First-principles data

With HSE06 on r2SCAN geometries, we obtain for an In atom (bonded to 6 O; to 5 O without the defect; 2.81 Å from the defect) at interstitial H (charge -1; as a hydroxyl; nearest metals In at 2.5 Å, In at 2.5 Å, In at 2.8 Å, Zn at 2.8 Å and In at 3.0 Å) in amorphous InGaZnO4 (cooled at 270 K/ps) (remark: such values missed their lab check, which had only other elements; a learned potential made the glass; metals trap two of the electrons, and in HSE06 such forms are almost never as stable as charge +1) a ¹¹⁵In NMR quadrupolar coupling parameter C_Q of 215 MHz.